DFT results

According to the study of adsorption in HSE06 (starting from r2SCAN+rVV10's structures), LiCuCl4(001) surface (space group P2_1/c) has a ΔE_ads(CO) at the HSE06 level of 0.01 eV.
At the the study of adsorption in HSE06 (starting from r2SCAN's structures) level, the (010) surface of MgZnSe2 (space group Pmn21) shows a ΔE_ads(CO) at the HSE06 level of -0.21 eV.
According to the study of adsorption in HSE06 (starting from r2SCAN's structures), the (110) surface of rock-salt ZrB (space group Fm-3m) has a ΔE_ads(CO) at the HSE06 level of -2.563 eV.
At the the study of adsorption in HSE06 (starting from r2SCAN's structures) level, La3BeInS7(10-10) surface (space group P6_3) (slab: large) shows a ΔE_ads(CO) at the HSE06 level of -0.31 eV.
At the the study of adsorption in HSE06 (starting from r2SCAN's structures) level, NaGdO2(001) surface (space group I4_1/amd) (slab: large) shows a ΔE_ads(CO) at the HSE06 level of -0.86 eV.
According to the study of adsorption in HSE06 (starting from r2SCAN's structures), Sc3RhO6(111) surface (space group Ia-3) has a ΔE_ads(CO) at the HSE06 level of -1.69 eV, a ΔE_ads(H2O) at the HSE06 level of -1.20 eV and a HSE06-calculated ΔΔE_ads(CO − H2O) of -0.49 eV.
At the the study of adsorption in HSE06 (starting from r2SCAN's structures) level, the (110) surface of Rb2Mo3O10 (space group C2/c) shows a ΔE_ads(CO) at the HSE06 level of -0.12 eV.
According to the study of adsorption in HSE06 (starting from r2SCAN+rVV10's structures), digallium pentatelluride(100) surface (space group I4/m) has a ΔE_ads(CO) at the HSE06 level of -0.04 eV.